HSE06 hybrid DFT predicts that Mg2SiS4 in P-3m1 (uniaxial [11-20] strain of +1%) has an a-axis length of 7.355 Å, a lattice parameter c of 5.932 Å, a mass per unit volume of 2.432 g cm⁻³, a mean nearest-neighbor separation of 2.258 Å, a min. Mg–1NN distance of 2.555 Å and a maximum first-shell bond length around magnesium of 2.720 Å. HSE12s predicts that Hg3Zn3SSe5 in P3m1 (+3.6% (0001) biaxial strain) has a computed VBM–CBM gap of 0.75 eV. SOGGA predicts that SrGeH6 in R-3m has a bulk modulus B of 44 GPa. r²SCAN+D4 predicts that UBi2O6 in P-3m1 has a hole effective mass (harmonic mean over directions) of 1.382 m_0. SevenNet-0 (machine-learned potential) predicts that Mg2PdAl in P4/mmm (remark: without LO-TO splitting) has a highest optical phonon frequency at Γ of 309 cm-1. r2SCAN meta-GGA predicts that La2MnZnAs2S2 in P-4m2 (+1% biaxial strain in the (100) plane) has a largest local spin magnetic moment μ_spin of 4.047 μB. r²SCAN+rVV10 predicts that 3R-Ta2CS2 (+3% (0001) biaxial strain) has a computed VBM–CBM gap of 0.00 eV. DFT (PBEsol) gives Ti3Ru4Zn in R-3m a DOS within ~0.2 eV of EF of 0.615 states/eV per atom. HSE06 hybrid DFT predicts that Lu2SiSe in R-3m (on the lattice of Sc2SiSe) has a computed VBM–CBM gap of 0.00 eV. GFN1-xTB (tight binding) gives Ag7Al in I4/mmm (remark: without LO-TO splitting) a highest optical phonon frequency at Γ of 176 cm-1. DFT-LDA gives CoNiB2 in Pmc21 a heat of formation of -0.44 eV/atom. HSE12s+SOC predicts that Hf5In4Al in P4/mmm has a DOS within ~0.2 eV of EF of 0.525 states/eV per atom. DFT (PBEsol) gives Co2Cu3Ni3 in Pm a volume of 10.7 Å3/atom. r2SCAN meta-GGA gives Co2PtNiSi4 in Amm2 a volume of 12.0 Å3/atom. HSE06 hybrid DFT gives Mn3Si2Te6 in P-31c (at 3 GPa) (remark: not the ground state) a net spin moment of 1.29 Bohr magnetons per atom. DFT-LDA gives BiInSe3 in R3m a volume of 26.2 Å3/atom.